DFT results

[r2SCAN meta-GGA] LaScSbTe [R3m]: intrinsic resistivity at 300 K = 24 μΩ cm
[DFT (PBEsol)] Sc6Sn2C [Fm-3m]: intrinsic resistivity at 300 K = 45 μΩ cm
[DFT (PBEsol)] IrAgCu2 [P2/m]: intrinsic resistivity at 300 K = 14 μΩ cm
[DFT (PBEsol)] AlNbTiC [P-6m2]: intrinsic resistivity at 300 K = 22 μΩ cm [measured: AlNbTiC (P63/mmc): resistivity 78 μΩ cm (300 K)]
[r2SCAN meta-GGA] Zr2CO [R-3m], at 4 GPa: intrinsic resistivity at 300 K = 16 μΩ cm
[r2SCAN meta-GGA] WTiB2 [Amm2]: intrinsic resistivity at 300 K = 13 μΩ cm
[r2SCAN meta-GGA] Pd3Au [I4/mmm], lattice parameters set to AuCu3 values: intrinsic resistivity at 300 K = 5 μΩ cm
[DFT (PBEsol)] PtSrSi3 [I4mm]: intrinsic resistivity at 300 K = 21 μΩ cm
[r2SCAN meta-GGA] Al3Pd2Y [P6/mmm], lattice parameters set to YCu2Al3 values: intrinsic resistivity at 300 K = 14 μΩ cm
[DFT (PBEsol)] RhCaGeSi2 [I4mm]: intrinsic resistivity at 300 K = 36 μΩ cm
[DFT (PBEsol)] Al7Ag [C2/m], lattice parameters set to CuAl7 values: intrinsic resistivity at 300 K = 6 μΩ cm
[DFT (PBEsol)] AlTi2N [R-3m]: intrinsic resistivity at 300 K = 21 μΩ cm [measured: AlTi2N (MAX phase, P63/mmc): resistivity 35.002 μΩ cm (polycrystal, conductivity of a pellet)]
[DFT (PBEsol)] Nb3Ta3CN2 [P3m1]: intrinsic resistivity at 300 K = 22 μΩ cm
[DFT (PBEsol)] Mo3Cu2Al [P4/mmm]: intrinsic resistivity at 300 K = 19 μΩ cm
[DFT (PBEsol)] Ru2ZrSi2 [I4/mmm]: intrinsic resistivity at 300 K = 23 μΩ cm
[r2SCAN meta-GGA] Al3In2PdY3 [P-62m]: intrinsic resistivity at 300 K = 30 μΩ cm